Calculated properties

Compound; Space group; System; Theory; Remark; Result
TaMoSi; P-62m, #189; -; HISS; -; near-Fermi-level density of states (DOS, window half-width ≈ 0.2 eV) 0.226 states/eV per atom
Cu4Si; I-42m, #121; -; DFT (LDA); -; near-Fermi-level density of states (DOS, window half-width ≈ 0.2 eV) 0.161 states/eV per atom
HfNb5; Cmmm, #65; -; DFT-PBEsol; without LO-TO splitting; highest-frequency Γ mode without LO–TO splitting 186 cm^-1
Te2As2Se; R-3m, #166; -; SCAN; -; electron band mass 0.09 m₀
InAl2P2Sb; Cm, #8; uniaxial strain ε = -1.2% along [100]; LAK; -; calculated smallest valence-to-conduction band gap at the same k-point 1.677 eV
In3Al2P5; I-4m2; -; mBEEF; -; electron band mass 0.19 m₀
KLiZnTe2; Cm; -; DD-r2SCANH; -; calculated energy gap 2.25 eV
Sn3Se4TeS; Cm, #8; fixed Pt3Se4TeS cell; r2SCAN+rVV10; without LO-TO splitting; highest-frequency Γ mode without LO–TO splitting 303 cm^-1